Calculated properties

With DFT (LDA), we obtain for 2H-GaAs ((0001) in-plane biaxial strain of +1.2%) a theoretical smallest direct gap of 0.333 eV. Experiment gives unstrained GaAs (cubic, F-43m) a band gap of 1.42 eV (direct).

With PBE+D4, we obtain for Li6S2HCl [C2, monoclinic] (remark: doubtful: it includes the strain energy of another functional's geometry) an energy of formation of -1.18 eV/atom.

Calculations on Ge3Si [P-6m2, hexagonal] (uniaxial [0001] strain of -1%) with DFT (LDA) yield a lowest optical phonon at the zone centre (negative if imaginary) of 51.93 cm⁻¹.

Calculations on RhCo [P-6m2, hexagonal] ((11-20) in-plane biaxial strain of +1.5%) with DFT (r2SCAN) (remark: doubtful: it includes the strain energy of another functional's geometry) yield an energy relative to the unstrained cell of 0.349 meV/atom.

Calculations on half-Heusler YNiBi ((001) in-plane biaxial strain of -1.5%) with PET-OMAD-S (machine-learned potential) yield an energy relative to the unstrained cell of 6.378 meV/atom and a mean in-plane stress, positive in tension of -3.226 GPa.

With HSE06@PBE, we obtain for Al6P5N [P31m] (+1.2% biaxial strain in the (0001) plane) a theoretical smallest direct gap of 2.387 eV.

With PET-OMat-S (machine-learned potential), we obtain for Ag3In4Sn [Pm] a volume of 23.8 Å³/atom.

Calculations on InB2AlN4 [P3m1, trigonal] with PW91 yield a theoretical smallest direct gap of 0.903 eV.

Calculations on CoCuSi2 [Pmc2_1, orthorhombic] with DFT-PBEsol yield an energy of formation of -0.33 eV/atom.

Calculations on Ba2PbSnO6 [Fm-3m, cubic] with MACE-MPA-0+D3(BJ) (machine-learned potential) (remark: without LO-TO splitting) yield a top optical phonon of 699 cm-1.

With PBE+D3(BJ), we obtain for Bi2TeI [R-3m] (-1.5% biaxial strain in the (0001) plane) a strain normal to the (0001) plane of 1.922 %.

With DFT-PBEsol, we obtain for HfZrO4 [Pc, monoclinic] (uniaxial [010] strain of +0.8%) a lattice constant a of 5.019 Å, a lattice constant b of 5.279 Å, a lattice constant c of 5.045 Å, a density of 8.291 g/cm³, a mean distance to the nearest neighbour of 2.064 Å and a shortest distance from Hf to its first shell of neighbours of 2.040 Å.

With DFT-PBE, we obtain for BaCu3Ga4 [P4/mmm, tetragonal] ((001) in-plane biaxial strain of +1.5%) a volume of 19.7 Å³/atom.

Calculations on Lu2Si3O9 [P63/mcm] with DFT-PBE (remark: doubtful: it includes the strain energy of another functional's geometry) yield an energy of formation of -2.96 eV/atom.

With DFT (LDA), we obtain for CdSiAs2 [Aem2] a volume of 23.4 Å³/atom.

Calculations on MnP-type IrSi [Pnma, orthorhombic] (+6.75% shear, axes [100] and [010]) with MACE-MPA-0 (machine-learned potential) yield a lowest optical phonon at the zone centre (negative if imaginary) of 60.51 cm⁻¹.

With LDA (VWN), we obtain for TaWSe2Te2 [P-6m2, hexagonal] a density of states within about 0.2 eV of the Fermi level of 0.560 states/eV per atom.

Calculations on MgLu2O4 [I4/mmm, tetragonal] with SevenNet-0 (machine-learned potential) yield a volume of 11.7 Å³/atom.

With DFT (r2SCAN), we obtain for PbSi5C6 [P3m1, trigonal] a volume of 11.5 Å³/atom.

Calculations on BaK2S2 [P-3m1] with PET-OMAD-S+D3(BJ) (machine-learned potential) yield an energy of formation of -1.59 eV/atom.

With DFT-PBEsol, we obtain for a sheet of PI3 a theoretical band gap of 2.02 eV.

With PET-OMAD-S (machine-learned potential), we obtain for MgZn5O6 [P3m1, trigonal] ((10-10) in-plane biaxial strain of -1.5%) a volume of 11.7 Å³/atom.

With PET-MAD-S 1.6 (machine-learned potential), we obtain for GeSc2Se2Te2 [R3m, rhombohedral] a lowest optical phonon at the zone centre (negative if imaginary) of 15.17 cm⁻¹.

With LAK, we obtain for LuYAl2O6 [P4/mmm, tetragonal] a volume of 10.0 Å³/atom.

Calculations on Mg4STe3 [P-4m2] (+0.75% biaxial strain in the (001) plane) with DFT-PBE yield a volume of 31.3 Å³/atom.

With rVV10, we obtain for alpha-SnSe [Pnma] (+2.4% shear strain between [001] and [100]) a lowest optical phonon at the zone centre (negative if imaginary) of 23.54 cm⁻¹.

With DFT-PBEsol, we obtain for a two-dimensional (2D) nanosheet of ZrSe2 (uniaxial ΔL/L_0 = +3% along the in-plane direction orthogonal to a shortest lattice vector) a mean distance to the nearest neighbour of 2.678 Å, a height between the outermost atoms of 3.116 Å, a shortest distance from Zr to its first shell of neighbours of 2.678 Å, a longest distance from Zr to its first shell of neighbours of 2.702 Å and a transverse strain in the plane of -0.538 %.

Calculations on a two-dimensional (2D) nanosheet of GeSe (biaxial in-plane strain ε = +3%) with DFT-PBE yield an ionization energy of 4.92 eV.

With DFT-PBEsol, we obtain for Fe2PtPdNi8 [P2/m, monoclinic] ((001) in-plane biaxial strain of +3%) a density of states within about 0.4 eV of the Fermi level of 1.130 states/eV per atom, a spin polarisation near the Fermi level of -58.86 % and a largest spin moment on one atom of 3.004 μB.

Calculations on CaCu5-type LaNi5 [P6/mmm] (at 4 GPa) with WC yield a density of states within about 0.2 eV of the Fermi level of 1.185 states/eV per atom.

Calculations on Ni2AsI [R3m, rhombohedral] with DFT-PBE (remark: doubtful: it includes the strain energy of another functional's geometry) yield an energy of formation of 0.13 eV/atom.

Calculations on Ta2N [P-31m, trigonal] (uniaxial [0001] strain of -1.2%) with DFT-PBE yield a density of states within about 0.2 eV of the Fermi level of 0.351 states/eV per atom and a uniaxial stress, positive in tension of -4.009 GPa.